Simulation summary

Compound	Symmetry	System	Theory	Remark	Result
cubic perovskite KNiF3	Pm-3m	Cu substituting for Ni, 1 in 6	GGA-PBE	-	total spin magnetic moment of the cell 1 μ_B; highest spin magnetic moment among all atomic sites 1.529 μ_B
Ge3Si3N8	R-3m	B substituting for Ge (6-fold site), 1 in 6	GGA-PBE	-	total spin magnetic moment of the cell 1 μ_B; highest spin magnetic moment among all atomic sites 0.273 μ_B
monoclinic ordered Ba0.5Sr0.5TiO3	Cm	P_{O} (site 3 of 4), x_P = 16.7%	GGA-PBE	doubtful: the moment doesn't fit the electron count, so bands are partly filled on this k-mesh	total spin magnetic moment of the cell 0.896 μ_B; highest spin magnetic moment among all atomic sites 0.257 μ_B
monoclinic ordered Sn2Si0.5Ge0.5N4	Pm	Al_{Sn} (site 3 of 4), x_Al = 25%	r²SCAN	doubtful: the cell isn't fully relaxed	total spin magnetic moment of the cell 0.255 μ_B; highest spin magnetic moment among all atomic sites 0.093 μ_B
Mg4ZnO5	R-3m	Au substituting for Zn, 1 in 4	GGA-PBEsol	doubtful	total spin magnetic moment of the cell 1.001 μ_B; highest spin magnetic moment among all atomic sites 0.489 μ_B
calcite-type InBO3	-	V_{In}^0, calculated in a cell of 40 atoms	LDA	-	total spin magnetic moment of the cell 3 μ_B; highest spin magnetic moment among all atomic sites 0.181 μ_B
trigonal ZrSiC2	P3m1	Nb_{Zr} (site 1 of 3), x_Nb = 8.33%	GGA-PBEsol	doubtful	total spin magnetic moment of the cell 0.245 μ_B; highest spin magnetic moment among all atomic sites 0.033 μ_B
tetragonal ordered Ge0.25Si0.75O2	P-4	Ga_{Si} (site 1 of 2), 1 in every 6 substituted	TPSS	-	total spin magnetic moment of the cell 1 μ_B; highest spin magnetic moment among all atomic sites 0.376 μ_B
tetragonal InSc2YN4	P4mm	Zr_{Sc} (site 1 of 2), 1 in every 8 substituted	GGA-PBEsol	doubtful	total spin magnetic moment of the cell 0.332 μ_B; highest spin magnetic moment among all atomic sites 0.039 μ_B
AlN	Fm-3m	C substituting for N, 6.25% C	WC	doubtful	total spin magnetic moment of the cell 0.342 μ_B; highest spin magnetic moment among all atomic sites 0.110 μ_B
CuMnO2	P-1	Ag substituting for Cu, 1 in 8	WC	-	total spin magnetic moment of the cell 0.000 μ_B; highest spin magnetic moment among all atomic sites 3.419 μ_B
α-SnS	Pnma	In_{Sn}, x_In = 6.25%	LDA	doubtful	total spin magnetic moment of the cell 0.009 μ_B; highest spin magnetic moment among all atomic sites 0.001 μ_B
monoclinic ordered Ga0.25Al0.75N	Pm	O_{N} (site 1 of 4), 1 in every 16 substituted	PBEsol+D3(BJ)	-	total spin magnetic moment of the cell 0.966 μ_B; highest spin magnetic moment among all atomic sites 0.311 μ_B
tetragonal ordered Hf0.25Ti0.25Zr0.5O2	I-42m	substitutional vanadium on the hafnium site, 1 in every 5 substituted	GGA-PBEsol	-	total spin magnetic moment of the cell 1 μ_B; highest spin magnetic moment among all atomic sites 0.863 μ_B
NbNiSi	F-43m	Fe substituting for Nb, 1 in 8	GGA-PBEsol	-	total spin magnetic moment of the cell 3.487 μ_B; highest spin magnetic moment among all atomic sites 2.793 μ_B
Mg3CdF8	Cmcm	Na substituting for Mg (site 2 of 2), 1 in 6	PBE+D3(BJ)	doubtful	total spin magnetic moment of the cell 0.000 μ_B; highest spin magnetic moment among all atomic sites 0.000 μ_B
cubic AlF3	Pm-3m	F_{i}^0, calculated in a cell of 32 atoms	r²SCAN	doubtful	total spin magnetic moment of the cell 1 μ_B
orthorhombic BiAgK2	Cmcm	V_{Bi}^0, calculated in a cell of 32 atoms	PBE+D3(BJ)	doubtful	total spin magnetic moment of the cell 0.488 μ_B; highest spin magnetic moment among all atomic sites 0.037 μ_B
pyrite-type MgF2	-	O_{F}, 1 in every 16 substituted	GGA-PBEsol	-	total spin magnetic moment of the cell 0.998 μ_B; highest spin magnetic moment among all atomic sites 0.698 μ_B
β-HfNCl	-	V_{Hf}^0, +1.6% biaxial strain in the (0001) plane of the ordered structure, 24-atom supercell	r2SCAN+rVV10	doubtful	total spin magnetic moment of the cell 2 μ_B; highest spin magnetic moment among all atomic sites 0.559 μ_B
cotunnite-type BaH2	-	La_{Ba}, 1 in every 8 substituted	PBEsol+D3(BJ)	doubtful	total spin magnetic moment of the cell 0.340 μ_B; highest spin magnetic moment among all atomic sites 0.025 μ_B
tetragonal TiBrCl	P4/nmm	Ti_{Br}^0, calculated in a cell of 24 atoms	LDA	doubtful	total spin magnetic moment of the cell 15 μ_B; highest spin magnetic moment among all atomic sites 1.546 μ_B
hexagonal Ge5Si	P6_3mc	P_{Si}, 1 in every 6 substituted	MS2	doubtful	total spin magnetic moment of the cell 0.305 μ_B; highest spin magnetic moment among all atomic sites 0.020 μ_B
rhombohedral ordered Cd0.5Zn0.5S0.5Se0.5	R3m	V_{Cd}^0, calculated in a cell of 28 atoms	GGA-PBEsol	doubtful: the moment doesn't fit the electron count, so bands are partly filled on this k-mesh	total spin magnetic moment of the cell 0.587 μ_B; highest spin magnetic moment among all atomic sites 0.086 μ_B
trigonal ordered Ga0.5Al0.5N	P3m1	Zn_{Al}, x_Zn = 11.1%	r2SCANh	doubtful	total spin magnetic moment of the cell 0.250 μ_B; highest spin magnetic moment among all atomic sites 0.031 μ_B
trigonal ordered In0.5Ga0.5As	P3m1	V_{As}^0 (site 3 of 6), calculated in a cell of 48 atoms	r2SCAN+D4	doubtful: the moment doesn't fit the electron count, so bands are partly filled on this k-mesh	total spin magnetic moment of the cell 0.763 μ_B; highest spin magnetic moment among all atomic sites 0.044 μ_B
grattarolaite (Fe3PO7)	R3m	Cu_{i}^0, calculated in a cell of 33 atoms	GGA-PBE	not the ground state	total spin magnetic moment of the cell 44 μ_B; highest spin magnetic moment among all atomic sites 4.029 μ_B
hexagonal LiCNS	P6_3mc	O_{N}, x_O = 25%	PBE+D3(BJ)	-	total spin magnetic moment of the cell 1 μ_B; highest spin magnetic moment among all atomic sites 0.299 μ_B
trigonal Al3Tl3P3SbAs2	P31m	V_{Tl}^0 (next to 3 P and 1 Sb), calculated in a cell of 36 atoms	LDA	-	total spin magnetic moment of the cell 1.009 μ_B; highest spin magnetic moment among all atomic sites 0.213 μ_B
monoclinic SnZnO2	Pm	N_{O} (3-fold site), x_N = 6.25%	GGA-PBE	-	total spin magnetic moment of the cell 0.999 μ_B; highest spin magnetic moment among all atomic sites 0.180 μ_B
cubic AlSb	F-43m	V_{Sb}^0, calculated in a cell of 32 atoms	HSE06	doubtful	total spin magnetic moment of the cell 0.500 μ_B; highest spin magnetic moment among all atomic sites 0.024 μ_B
Bi3SbSe6	-	V_{Bi}^0 (site 2 of 3) in a sheet, calculated in a cell of 20 atoms	LDA	doubtful: the moment doesn't fit the electron count, so bands are partly filled on this k-mesh	total spin magnetic moment of the cell 0.761 μ_B; highest spin magnetic moment among all atomic sites 0.110 μ_B